Simulation summary

r²SCAN gives the tantalum titanium carbide Ta5Ti3C8 (C2/m, No. 12) a density of states N(E) averaged over approximately EF ± 0.4 eV of 0.292 states/eV per atom.
v2-sregTM gives Pt at the Ir position (Pt_Ir) in iridium aluminum silicide IrAl6Si2 (P31m, No. 157) (1 in 6) (remark: doubtful) a density of states N(E) averaged over approximately EF ± 0.4 eV of 0.263 states/eV per atom.
optB88-vdW gives Au at the Al position (Au_Al) (next to 6 Al and 8 Ru) in intermetallic Ru2Al3 (I4/mmm, No. 139) (1 in 15) a density of states N(E) averaged over approximately EF ± 0.4 eV of 0.296 states/eV per atom.
GGA-PBEsol gives intermetallic Ca2Zn4Al3Sn (C222, No. 21) (remark: doubtful: it relaxed to a cell whose proportions differ from the given one's by over 8%) a density of states N(E) averaged over approximately EF ± 0.4 eV of 0.268 states/eV per atom, a Hill shear modulus of 45.19 GPa, a VRH-averaged elastic modulus E of 110.5 GPa, a highest Γ-point phonon frequency of the simulation cell of 289.5 cm-1, an enthalpy of mixing ΔH_mix from the I4/mmm end members CaZn2Al2 and CaZn2Sn2 of -5.886 meV per atom and an isotropic Poisson ratio (VRH) of 0.222.
rev-vdW-DF2 gives a neutral B-site vacancy (V_B) in Cr5B2Ge (I4/mcm, No. 140) (32-atom cell) a density of states N(E) averaged over approximately EF ± 0.4 eV of 1.051 states/eV per atom.
r²SCAN predicts that Cu at the Ni position (Cu_Ni) in YbNiSb half-Heusler (1 in 8) (remark: 4f moments left out) has a density of states N(E) averaged over approximately EF ± 0.4 eV of 0.853 states/eV per atom, a net spin magnetic moment per cell of 0.002 Bohr magnetons and a highest spin moment of any atom of 0.000 Bohr magnetons.
SG4 predicts that ordered PtTe0.875Se0.125 (R3m, No. 160) has a density of states N(E) averaged over approximately EF ± 0.4 eV of 0.459 states/eV per atom.
BLYP gives a neutral La-site vacancy (V_La) (site 2 of 2) in lanthanum platinum germanide La3Pt4Ge2 (C2/m, No. 12) (27-atom cell) a density of states N(E) averaged over approximately EF ± 0.4 eV of 0.677 states/eV per atom.
HSE predicts that YAuSi (P-6m2) has a density of states N(E) averaged over approximately EF ± 0.4 eV of 0.436 states/eV per atom.
r2SCAN+D3(BJ) gives a neutral Ta-site vacancy (V_Ta) in intermetallic TiTaAl2 (P4/mmm, No. 123) (32-atom cell) a density of states N(E) averaged over approximately EF ± 0.4 eV of 0.576 states/eV per atom.
GGA-PBEsol gives ordered Zr0.5Ti0.5N (P4mm, No. 99) a density of states N(E) averaged over approximately EF ± 0.4 eV of 0.391 states/eV per atom.
HSE03 gives a neutral Mg vacancy (8-fold site) in Mg4Sc5Au (P4/mmm) (40-atom cell) a density of states N(E) averaged over approximately EF ± 0.4 eV of 0.814 states/eV per atom.